AlCl adsorbed on Rh(100) | detailed balance with unit sticking on RPBE//rev-vdW-DF2 (remark: the same calculation in rev-vdW-DF2 missed its lab check on binding energies) | log10 of the rate constant for desorption in s⁻¹ at 200 °C -18.6 | log10 of the rate constant for desorption in s⁻¹ at 300 °C -12.6 | log10 of the rate constant for desorption in s⁻¹ at 400 °C -8.5
clean monoclinic HfO2(-111) surface, surface Hf atom (bonded to 6 O, and to F of the adsorbate; 0.9 Å below the adsorbate-free surface's top heavy atom) beside intact adsorbed ClF3, θ = 0.76 nm⁻² | r²SCAN+rVV10 (remark: at best metastable, as a reacted form is lower) | length of the shortest hafnium–oxygen bond 1.98 Å | maximum Hf–O bond length 2.39 Å | hafnium–fluorine bond distance to the adsorbate 2.29 Å
bare β-Ga2O3 (010) surface, Si atom (in C4H12N2Si; bonded to 2 N, and to 2 O of the surface) of reacted SiH(NMe2)3 (split into C4H12N2Si (on Ga and O), H (on Ga) and C2H6N (on Ga)), θ = 0.73 nm⁻² | PBEsol ΔSCF on r²SCAN+rVV10 geometries (remark: its lab check passed, but had no case like this; the surface is metastable, as it has a lower form; other products may be lower) | binding energy Eb of the silicon 2p3/2 level with respect to the vacuum level of the surface without adsorbates (calibrated to one measured line) 107.93 eV
C (Fd-3m), (Be(C)–N(C)) defect complex, charge 0, spin 1/2, about Cs symmetry, nucleus: C with 4 C at 1.53 to 1.56 Å, 2.42 Å from the atom with the most spin, mean of 2 alike | DD-PBE0 on HSE06 geometries | isotropic ¹³C hyperfine coupling constant 18.5 MHz | axial component b of the carbon-13 hyperfine tensor (A∥ = a + 2b) 5.17 MHz | net spin within the atom's Voronoi cell 0.036 electrons
wurtzite GaN (P63mc), Li on Ga's site next to Zn on Ga's site, charge -1, spin 1, about Cs symmetry, nucleus: N with 2 Ga at 1.92 Å, 1 Zn at 2.00 Å and 1 Li at 2.19 Å, 3.56 Å from the atom with the most spin | PBEsol on HSE06 geometries | ¹⁴N isotropic hyperfine coupling constant 8.53 MHz | ¹⁴N anisotropic hyperfine constant b (A∥ = a + 2b) 11.6 MHz | ¹⁴N nuclear quadrupole coupling constant 2.31 MHz | net spin within the atom's Voronoi cell 0.581 electrons
amorphous In-Ga-Zn oxide (In:Ga:Zn = 2:3:1), In atom (bonded to 5 O; 3.46 Å from the defect) at an O vacancy holding one H (charge +1; as H on metal; the missing O was bonded to 1 In and 2 Ga; nearest metals Ga at 1.6 Å, In at 2.5 Å, Ga at 2.8 Å, Ga at 2.8 Å and In at 3.2 Å) | DFT-r2SCAN (remark: such values missed their lab check, which had only other elements; a learned potential made the glass; includes a lasting rearrangement of the glass) | C_Q(¹¹⁵In) -244 MHz | electric field gradient asymmetry parameter 0.69
gaseous Co(MeCp)(CO), name: carbonyl(methylcyclopentadienyl)cobalt | G0W0@ωB97X-D3(BJ)//ωB97X-D3(BJ) (remark: not checked against measurements) | BE of occupied level 19 (levels counted from the highest, degeneracies grouped) 14.5 eV | BE of occupied level 20 (levels counted from the highest, degeneracies grouped) 15.6 eV | BE of occupied level 21 (levels counted from the highest, degeneracies grouped) 15.6 eV | BE of occupied level 22 (levels counted from the highest, degeneracies grouped) 16.7 eV | BE of occupied level 23 (levels counted from the highest, degeneracies grouped) 17.5 eV | BE of occupied level 24 (levels counted from the highest, degeneracies grouped) 17.9 eV
rock-salt PbS, I(S), at the chemical-potential limit giving the lowest formation energy, Δμ(I) = -1.1 eV, Δμ(S) = -1.34 eV (elemental references) | r²SCAN+rVV10 with HSE06 band edges + a hydrogenic model with r²SCAN's band mass (remark: not checked against measurements) | formation energy at the VBM for charge state 0 0.80 eV